DFT results

Crystal  Case  Functional  Remark  Result
porous organosilica glass (SiCOH) with Me/Si = 2/3 (simulation cell: Si$_{27}$C$_{18}$O$_{45}$H$_{54}$)  one Cl2 molecule, at one supercell's bottleneck, with a closest Cl–H contact of 2.64 Å and its centre 3.03 Å from the nearest atom of the empty host  PBE0-D3(BJ) on r²SCAN+rVV10 geometries  not checked against measurements; the glass is a bond-switching model; for the intact gas, which may also react with the glass; a lower path may be missing  permeation energy barrier ΔE$_{perm}$ (top of the easiest pathway through the glass, with the free gas as zero) -0.31 eV; overall diffusion barrier along the optimal minimum-energy path (MEP) through the glass, referenced to the lowest-energy site 0.11 eV
amorphous Si$_{40}$O$_{40}$N$_{18}$C$_{10}$H$_{14}$ cell representing SiOCN with 11 at.% H  one NH3 molecule, bottleneck site of one cell, centred 1.13 Å from the nearest atom of the original gas-free glass, encircled by 10 Si, 4 C and 6 O ring atoms, nearest contact hydrogen to hydrogen at 1.95 Å  PBE0-D3(BJ) on r²SCAN+rVV10 geometries  not checked against measurements; the glass is a bond-switching model  permeation energy barrier ΔE$_{perm}$ (top of the easiest pathway through the glass, with the free gas as zero) 0.52 eV; overall diffusion barrier along the optimal minimum-energy path (MEP) through the glass, referenced to the lowest-energy site 1.17 eV
vitreous SiO$_2$  one triplet O2 molecule, at the limiting constriction of one model cell, a ring with 7 Si and 7 O, centered 2.25 Å from the closest atom of the gas-free glass, tightest contact O–O at 2.52 Å  PBE0-D3(BJ) on r²SCAN+rVV10 geometries  not checked against measurements; a learned potential made the glass; the search can miss sites where the gas takes an electron or reacts  permeation energy barrier ΔE$_{perm}$ (top of the easiest pathway through the glass, with the free gas as zero) 0.63 eV; overall diffusion barrier along the optimal minimum-energy path (MEP) through the glass, referenced to the lowest-energy site 0.81 eV
organosilicate glass (SiCOH) with 25% of the bridging O atoms replaced by CH$_2$ (Si$_{32}$C$_{16}$O$_{48}$H$_{32}$ supercell)  one He atom  PBE0-D3(BJ) on r²SCAN+rVV10 geometries  not checked against measurements; the glass is a bond-switching model  gas permeation barrier, taken as the maximum insertion energy along the easiest path through the glass with respect to the free gas (median of 5 supercells) 0.19 eV; activation energy for diffusion, from the most stable site to the top of the easiest path through the glass (median of 5 cells) 0.24 eV
hydrogenated amorphous silicon carbide (SiC:H) with 42% H (modelled as Si40C44H60)  one HF molecule, at one cell's bottleneck, in a ring of 12 Si and 12 C atoms, centred 1.52 Å from the nearest atom of the undisturbed glass, closest contact H to H 1.15 Å  PBE0-D3(BJ) on r²SCAN+rVV10 geometries  not checked against measurements; the glass is a bond-switching model  permeation energy barrier ΔE$_{perm}$ (top of the easiest pathway through the glass, with the free gas as zero) 0.77 eV; overall diffusion barrier along the optimal minimum-energy path (MEP) through the glass, referenced to the lowest-energy site 1.02 eV
a-SiCN:H with 39 at.% H (modeled as Si$_{36}$N$_{22}$C$_{28}$H$_{54}$)  one Xe atom, at one supercell's bottleneck, with a closest Xe–H contact of 2.81 Å and its centre 1.57 Å from the nearest atom of the empty host  r²SCAN on r²SCAN+rVV10 geometries  not checked against measurements; the glass is a bond-switching model  permeation energy barrier ΔE$_{perm}$ (top of the easiest pathway through the glass, with the free gas as zero) 0.85 eV; overall diffusion barrier along the optimal minimum-energy path (MEP) through the glass, referenced to the lowest-energy site 0.88 eV
PSG with a cation fraction P/(P + Si) of 1/9 (model Si$_{32}$P$_4$O$_{74}$)  one He atom, at the bottleneck of one simulation cell, within a ring of 6 Si and 6 O, centered 2.11 Å from the nearest atom of the unperturbed glass, shortest contact He···O 2.29 Å  r²SCAN on r²SCAN+rVV10 geometries  not checked against measurements; the glass is a bond-switching model  permeation energy barrier ΔE$_{perm}$ (top of the easiest pathway through the glass, with the free gas as zero) 0.32 eV; overall diffusion barrier along the optimal minimum-energy path (MEP) through the glass, referenced to the lowest-energy site 0.33 eV
amorphous sp²-bonded BN  one Xe atom, at one cell's bottleneck, in a ring of 7 B and 7 N atoms, centred 1.55 Å from the nearest atom of the undisturbed glass, closest contact Xe to B 2.44 Å  r²SCAN on r²SCAN+rVV10 geometries  not checked against measurements; the glass is a bond-switching model; bonds of the glass change  permeation energy barrier ΔE$_{perm}$ (top of the easiest pathway through the glass, with the free gas as zero) 6.99 eV; overall diffusion barrier along the optimal minimum-energy path (MEP) through the glass, referenced to the lowest-energy site 6.67 eV
amorphous carbon hydrogenated to 36 at.% H (model composition C$_{96}$H$_{54}$)  one NH3 molecule, passing through the 27-membered carbon ring at one cell's bottleneck, centered 1.45 Å from the nearest atom of the glass before gas insertion, closest approach H to H 1.68 Å  PBE0-D3(BJ) on r²SCAN+rVV10 geometries  not checked against measurements; the glass is a bond-switching model; for the intact gas, which may also react with the glass  permeation energy barrier ΔE$_{perm}$ (top of the easiest pathway through the glass, with the free gas as zero) 1.51 eV; overall diffusion barrier along the optimal minimum-energy path (MEP) through the glass, referenced to the lowest-energy site 1.59 eV
hydrogenated a-Si containing 10 atomic percent hydrogen (represented by H$_{12}$Si$_{108}$)  one Ne atom, passing through the 16-membered silicon ring at one cell's bottleneck, centered 1.38 Å from the nearest atom of the glass before gas insertion, closest approach Ne to H 2.00 Å  r²SCAN+rVV10  not checked against measurements; a learned potential made the glass  permeation energy barrier ΔE$_{perm}$ (top of the easiest pathway through the glass, with the free gas as zero) 0.93 eV; overall diffusion barrier along the optimal minimum-energy path (MEP) through the glass, referenced to the lowest-energy site 0.98 eV; zero-point energy correction to the permeation barrier 0.03 eV
methylated silica glass (SiCOH) with three Si atoms per methyl group (simulation cell Si$_{30}$C$_{10}$O$_{55}$H$_{30}$)  one Kr atom, passing through the bottleneck of one cell (ring of 11 Si and 11 O), centred 1.21 Å from the nearest atom of the undeformed glass, tightest contact Kr to H at 2.64 Å  r²SCAN+rVV10  not checked against measurements; the glass is a bond-switching model  permeation energy barrier ΔE$_{perm}$ (top of the easiest pathway through the glass, with the free gas as zero) 0.77 eV; overall diffusion barrier along the optimal minimum-energy path (MEP) through the glass, referenced to the lowest-energy site 1.02 eV; zero-point energy correction to the permeation barrier 0.01 eV
amorphous SiO$_2$ with one OH group per six Si atoms (Si$_{36}$O$_{75}$H$_6$ model)  one HCl molecule, at the bottleneck of one simulation cell, within a ring of 7 Si and 7 O, centered 2 Å from the nearest atom of the unperturbed glass, shortest contact H···O 1.82 Å  r²SCAN on r²SCAN+rVV10 geometries  not checked against measurements; the glass is a bond-switching model; a lower path may be missing  permeation energy barrier ΔE$_{perm}$ (top of the easiest pathway through the glass, with the free gas as zero) 1.75 eV; overall diffusion barrier along the optimal minimum-energy path (MEP) through the glass, referenced to the lowest-energy site 1.99 eV